Compound	Space group	System	Functional	Remark	Isotropic ¹¹⁵In hyperfine coupling a [MHz]	Axial ¹¹⁵In hyperfine coupling b (A∥ = a + 2b) [MHz]
bixbyite In$_{2}$O$_{3}$	Ia-3, #206	Ge-N pair ($\mathrm{Ge_{In}}$–$\mathrm{N_{O}}$), charge +1, spin 1/2, on the In site with 6 O at a mean 2.18 Å, about C1 symmetry, nucleus: In with 5 O at 2.10 to 2.26 Å and 1 N at 2.50 Å, 2.5 Å from the atom with the most spin	r2SCAN on HSE06 geometries	this charge is never the stable one; the isotropic part lacks core polarization	-225	11.3